First-principles data

Compound  Space group  Functional  Computed E_gap [eV]
Y3RbF10  P6_3mc  hybrid DFT (HSE06)  9.5
AgPd2RhBa8  P2/m  DFT (r2SCAN)  0.0
Rb2HgF6  Fm-3m  DFT (r2SCAN)  1.1
PbXe3F18P2  C2/m  hybrid DFT (HSE06)  4.4